DFT results

With DFT-LDA, we obtain for the (001) facet of AgMgF4 (P21/c) (5.4-Å-thick slab) an electron work function of 7.20 eV.